When TaGe (R-3m) is calculated with rev-vdW-DF2, the formation energy from the elements is 0.46 eV/atom.
When Tl2MgZnH6 (Fm-3m) (+1.6% biaxial strain in the (110) plane) is calculated with LDA, the CBM effective mass is 0.25 m_0.
We ran PET-OMat-S (machine-learned potential) on rhombohedral Ga$_3$Al$_2$As$_4$Sb (R3m) and found that its Voigt–Reuss–Hill shear modulus is 36.45 GPa, its aggregate Young's modulus Y (VRH) is 90.70 GPa, its second-order elastic constant C$_{11}$ is 113.3 GPa, its second-order elastic constant C$_{12}$ is 35.16 GPa, its second-order elastic constant C$_{13}$ is 28.17 GPa and its second-order elastic constant C$_{33}$ is 122.2 GPa.
We ran PBEsol on orthorhombic HfVTi$_2$O$_8$ (Cmm2) (under biaxial strain of +0.5% in the (100) plane) (remark: doubtful: the average over energy may be far from the value at the Fermi level itself, and can even change the other way) and found that its N(E) within ~0.4 eV of E$_F$ is 0.280 states/eV per atom.
When trigonal GeSi$_3$C$_3$Sn (P3m1) ((11$\bar{2}$0) biaxial strain, ε$_∥$ = +2.4%, ε$_⊥$ = 0) is calculated with LDA, the calculated energy gap is 0.00 eV.
We ran r²SCAN on trigonal TiSnS$_2$Se$_2$ (P3m1) (constrained to the HfSnS$_2$Se$_2$ lattice) and found that its harmonic average of the effective mass of holes over crystal directions is 0.240 m_0.
When cubic In$_4$C$_3$N (Pm$\bar{3}$m) is calculated with PET-OMat-S (machine-learned potential), the lowest optical phonon frequency at Γ (imaginary shown as negative) is 118.0 cm-1.
When cubic MnAu (Pm$\bar{3}$m) is calculated with PW91, the magnetic moment per atom is 0.00 Bohr magnetons per atom.